Calculated properties

PbCdSn2Se4 (P2/m), +1.6% biaxial strain in the (001) plane by PET-OMAD-S (machine-learned potential) -> min. optical phonon freq. at Γ (imag. as negative) 33.73 cm-1
Cd4SnSSe4 (R3m) by LDA -> DOS within ~0.2 eV of EF 0.107 states/eV per atom
tetragonal TiNbGa₆ (P4/mmm) by SevenNet-0 (machine-learned potential) -> C44 23.74 GPa, Poisson's ratio (Hill) 0.373, aggregate compressional wave velocity VP 4.586 km s⁻¹, polycrystalline transverse sound velocity 2.064 km s⁻¹, Debye temperature from elastic constants 274.9 K
HfTi2Hg3 (P4/mmm) by PET-OMat-S (machine-learned potential) -> min. optical phonon freq. at Γ (imag. as negative) 58.39 cm-1
Co2RuSi2 (I4/mmm), +1% biaxial strain in the (001) plane by r²SCAN+rVV10 -> DOS within ~0.2 eV of EF 1.150 states/eV per atom
triclinic Mg₂BeHgZn₂Te₃S₃ (P1) by LDA (remark: doubtful: it includes the strain energy of another functional's geometry) -> ΔHf -0.71 eV per atom
Be2Si2N3Sb (C2) by PET-OMAD-S (machine-learned potential) -> ΔHf -0.63 eV per atom
tetragonal HfRhNiZn (I4̄m2) by HSE06 -> calculated band gap 0.00 eV
trigonal BeZnSe₂ (P3m1), -4.5% strain along [0001], no Poisson relaxation by LDA -> calculated band gap 2.33 eV
TiTa2W3 (P4/mmm) by PBEsol -> bulk modulus B 240 GPa
tetragonal Ca₂CoPtN (P4/mmm) by r²SCAN -> bulk modulus B 97 GPa
orthorhombic Ca₆Ni₃PdRh₂ (Immm) by r²SCAN -> mass density 5.071 g/cm³, mean nearest-neighbour (NN) spacing 2.928 Å, avg. distance from Pd to its 8 NNs 2.979 Å, avg. distance from Rh to its 8 NNs 2.945 Å
rhombohedral SrMg₂TeO₆ (R3̄), under 10 GPa pressure by r²SCAN+D4 -> calculated band gap 4.46 eV
triclinic AgInSnTeSe₃ (P1) by optB88-vdW -> calculated band gap 0.61 eV
orthorhombic BSeCl (Amm2), +2% strain along [010], no Poisson relaxation by LDA (remark: without LO-TO splitting) -> highest optical phonon frequency at Γ 990 cm-1
orthorhombic K₄Ca₂Cd₂Bi₃Sb (Fmm2) by HSE06 -> max. Γ phonon freq. (computed cell) 199.5 cm-1, energy of mixing ΔE_mix (reference states: K₂CaCdSb₂ and K₂CaCdBi₂, both in space group P4̄m2) 0.917 meV per atom